{"compound": "Ba2LuBiO6", "space_group": "Fm-3m", "method": "DFT (PBEsol)", "calculated band gap [eV]": 1.77}
{"compound": "Mn", "space_group": "P63/mmc", "method": "MS0", "calculated band gap [eV]": 0.00, "expt.": "Mn (phase not stated): band gap = 0 eV (a metal, no gap)"}
{"compound": "SnP2", "space_group": "Pa-3", "method": "r2SCAN meta-GGA", "calculated band gap [eV]": 0.00}
{"compound": "SrLaRu2Ge2", "space_group": "P4mm", "system": "+4.5% shear strain between [100] and [001]", "method": "DFT (PBEsol)", "calculated band gap [eV]": 0.00}
{"compound": "SrPbHf2O6", "space_group": "Pmma, no. 51", "system": "Pmma-type order, 67% pairs of dissimilar atoms", "method": "HSE06 hybrid DFT", "calculated band gap [eV]": 4.57}
{"compound": "Cd3PbSeTe3", "space_group": "P3m1, no. 156", "method": "MVS", "calculated band gap [eV]": 1.65}
{"compound": "ZnHfN2", "space_group": "I4_1/amd, no. 141", "method": "HSE06 hybrid DFT", "calculated band gap [eV]": 2.10}
{"compound": "CsKNa2Te2", "space_group": "P4mm, no. 99", "method": "DFT (PBEsol)", "calculated band gap [eV]": 1.89}
{"compound": "PbH3BrClF", "space_group": "Pnma, no. 62", "system": "at 4 gigapascals", "method": "DFT-LDA", "calculated band gap [eV]": 1.87}
{"compound": "CdCN2", "space_group": "R-3m", "system": "-2.4% biaxial strain in the (0001) plane", "method": "DFT (PBEsol)", "calculated band gap [eV]": 2.17}
{"compound": "MoBr4", "space_group": "C2/m", "method": "rVV10", "calculated band gap [eV]": 0.00}
{"compound": "Sc4Ir3", "space_group": "R-3m", "system": "+0.5% uniaxial strain along [11-20]", "method": "r²SCAN+D3(BJ)-ATM", "calculated band gap [eV]": 0.00}